Calculated properties

| formula | symmetry | theory | result |
|---|---|---|---|
| AlRhHf | Pnma, #62 | r²SCAN | average atomic basin volume of hafnium from Bader analysis 14.2 Å^3; average atomic basin volume of rhodium from Bader analysis 28.1 Å^3; average atomic basin volume of aluminum from Bader analysis 8.2 Å^3 |
| C17H21BrO | P2_1, #4 | r²SCAN+rVV10 | average atomic basin volume of carbon from Bader analysis 9.2 Å^3; average atomic basin volume of hydrogen from Bader analysis 6.9 Å^3; average atomic basin volume of oxygen from Bader analysis 13.1 Å^3; average atomic basin volume of bromine from Bader analysis 37.6 Å^3 |
| C22H18 | P-1, #2 | r²SCAN+rVV10 | average atomic basin volume of carbon from Bader analysis 9.6 Å^3; average atomic basin volume of hydrogen from Bader analysis 6.4 Å^3 |
| In8Mg4Sr | I4/mmm, #139 | r²SCAN | average atomic basin volume of strontium from Bader analysis 22.2 Å^3; average atomic basin volume of magnesium from Bader analysis 8.0 Å^3; average atomic basin volume of indium from Bader analysis 34.2 Å^3 |
| PdRhLaP2 | P4/nmm, #129 | r²SCAN | average atomic basin volume of lanthanum from Bader analysis 19.9 Å^3; average atomic basin volume of rhodium from Bader analysis 16.6 Å^3; average atomic basin volume of palladium from Bader analysis 17.5 Å^3; average atomic basin volume of phosphorus from Bader analysis 16.7 Å^3 |
| RuO2 | P21/c | r²SCAN | average atomic basin volume of ruthenium from Bader analysis 10.3 Å^3; average atomic basin volume of oxygen from Bader analysis 10.1 Å^3 |
| La4Cu3Sb8 | I-42m | r²SCAN+rVV10 | average atomic basin volume of lanthanum from Bader analysis 22.6 Å^3; average atomic basin volume of copper from Bader analysis 15.0 Å^3; average atomic basin volume of antimony from Bader analysis 32.0 Å^3 |
| Ga6Ti5 | Immm, #71 | r²SCAN | average atomic basin volume of titanium from Bader analysis 12.0 Å^3; average atomic basin volume of gallium from Bader analysis 19.3 Å^3 |
| K2Sb2Te3S | P1, #1 | r²SCAN+rVV10 | average atomic basin volume of potassium from Bader analysis 22.3 Å^3; average atomic basin volume of antimony from Bader analysis 29.6 Å^3; average atomic basin volume of tellurium from Bader analysis 48.0 Å^3; average atomic basin volume of sulfur from Bader analysis 35.7 Å^3 |
| SnPt9Zr2 | P4/mmm, #123 | r²SCAN | average atomic basin volume of zirconium from Bader analysis 11.4 Å^3; average atomic basin volume of platinum from Bader analysis 17.6 Å^3; average atomic basin volume of tin from Bader analysis 14.0 Å^3 |
| Gd2NBr3 | P-1, #2 | r²SCAN+rVV10 | average atomic basin volume of gadolinium from Bader analysis 17.1 Å^3; average atomic basin volume of nitrogen from Bader analysis 16.2 Å^3; average atomic basin volume of bromine from Bader analysis 35.8 Å^3 |
| MnCs2F5 | P4/mmm, #123 | r²SCAN+U | average atomic basin volume of cesium from Bader analysis 34.8 Å^3; average atomic basin volume of manganese from Bader analysis 7.5 Å^3; average atomic basin volume of fluorine from Bader analysis 15.5 Å^3 |